r2SCAN gives Ni3IrGe2Si2 (I4mm) (-1% uniaxial strain parallel to [110]) a DOS near EF (about ±0.2 eV) of 0.215 states/eV per atom.

r2SCAN gives a two-dimensional structure of PbSe (εyy = +1%, other strain components zero, y in-plane and ⊥ shortest lattice vector) a direction-averaged hole mass mh (harmonic mean) of 0.150 m₀, an elastic strain energy of 0.646 meV atom⁻¹ and a σ2D (uniaxial, tensile positive) of 0.486 N/m.

r2SCAN gives ordered GeSe0.375Te0.625 (Cm) (+3% biaxial strain parallel to (001)) a theoretical band gap of 0.2 eV.

PBE gives a two-dimensional structure of InS (biaxial in-plane strain ε = -0.5%) a conduction band minimum below the vacuum level of 3.8 eV.

r2SCAN gives a two-dimensional structure of MoSeTe (biaxial in-plane strain ε = +4.8%) (remark: doubtful) an E_vac − E_VBM of 5.5 eV.

PBE predicts that RuCo2NiSi8 (P2/m) (-1.2% biaxial strain parallel to (100)) has a distance from cobalt to the furthest atom in its first coordination sphere of 2.336 angstrom and a lattice strain perpendicular to the (100) planes of 1.385 %.

HSE03 predicts that fergusonite LuTaO4 (C2/c) has a theoretical band gap of 5.4 eV.

PBE+U gives Co4TlGaO7 (P63/mmc) a ΔHf of -1.4 eV per atom.